Calculated properties

We ran transition-state theory on optB88-vdW//r²SCAN+rVV10 on the reaction [C2H2N3]* + MoO2Cl2 → Cl* + [C2H2N3]MoO2Cl at a full inhibitor layer of 1,2,4-triazole (bound by triazole + OH* → C2H2N3* + H2O; 3.4 per nm²) on a-SiO2 slab with 4.1 surface OH per nm² (surface cell area 1.45 nm², p = 10 Pa) (remark: not checked against measurements; one patch of a glass that a learned potential made; the slab has a lower form; with estimated vibrations) and found that its base-10 logarithm of the product desorption rate constant in s⁻¹ at 400 °C is 12.5.

When the reaction GeH3Cl(g) → GeH3* + Cl* (dissociative adsorption) at the two atoms of one dimer (bare Si and bare Si) on otherwise H-terminated Si(001)-(2×1) (periodic cell with a 2.36 nm² cross section) is calculated with rev-vdW-DF2//r²SCAN+rVV10 (remark: r2SCAN+rVV10 missed its lab check on barriers), the activation energy E_a measured from the adsorbed state is 0.12 eV, the ΔE‡ relative to separated reactants is -0.43 eV and the E_a (reverse) is 2.24 eV.

We ran HSE06 on interstitial O in non-crystalline In-Zn oxide of metal ratio In:Zn = 5:1 (peroxo species when q = 0, r(O–In) = 2.19, 2.20, 2.64 Å and, for the partner atom, r(O′–In) = 2.13, 2.29 Å) (remark: a learned potential made the glass; not checked against measurements, and a related check on crystals missed; a single hole may be bound too weakly; one site in one model; includes a lasting rearrangement of the glass) and found that its effective Hubbard correlation energy U of the defect is -0.62 eV.

When Si on Fe's site at the 1/2⟨111⟩ screw dislocation in Fe (Im-3m) (Burgers vector 1/2⟨111⟩, line along ⟨111⟩, one defect per 7.4 Å of line) is calculated with RPBE (remark: the same calculation in r2SCAN missed its lab check; functionals differ widely in iron; may be wrong, to judge by measurements), the segregation energy to the dislocation, sign chosen so that positive means attraction is 0.10 eV.